DFT results

DFT-HSE06 run on α-aluminum oxide [R3̄c], substitutional tellurium impurity at the oxygen site (TeO), total magnetic moment 1 μB for q = +3 and 0 μB for q = +2, metastable configuration at q = +3 (remark: one charge is never the lowest (negative U); such barriers missed their lab check, and real ones can be far lower) finished: classical hole-capture energy barrier from the crossing of the configuration-coordinate curves, initial charge +2 = 0.19 eV, nonradiative hole capture barrier in the Marcus approximation, charge state +2 before capture = 0.12 eV